Computed values

isolated neutral Rh–Sb atom pair, lowest of the calculated electronic states | scalar-relativistic r2SCAN | E_HOMO at R = 1.4 Å -4.18 eV | E_HOMO at R = 1.5 Å -4.27 eV | E_HOMO at R = 1.6 Å -4.45 eV | E_HOMO at R = 1.8 Å -4.57 eV | E_HOMO at R = 2 Å -4.57 eV | E_HOMO at R = 2.2 Å -4.57 eV
an isolated pair of neutral Si and Mn atoms, lowest electronic state found | scalar-relativistic r2SCAN | E_HOMO at R = 1.6 Å -4.32 eV | E_HOMO at R = 1.8 Å -4.73 eV | E_HOMO at R = 2 Å -5.06 eV
an isolated pair of neutral Li and Ru atoms, lowest electronic state found | scalar-relativistic r2SCAN | E_HOMO at R = 1.4 Å -3.88 eV | E_HOMO at R = 1.5 Å -3.54 eV | E_HOMO at R = 1.6 Å -3.35 eV | E_HOMO at R = 1.8 Å -4.07 eV | E_HOMO at R = 2 Å -4.04 eV
isolated neutral Cl–Lu atom pair, lowest of the calculated electronic states | scalar-relativistic r2SCAN | E_HOMO at R = 1.3 Å -4.10 eV | E_HOMO at R = 1.4 Å -3.96 eV | E_HOMO at R = 1.5 Å -3.89 eV | E_HOMO at R = 1.6 Å -3.90 eV | E_HOMO at R = 1.8 Å -4.04 eV | E_HOMO at R = 2 Å -4.24 eV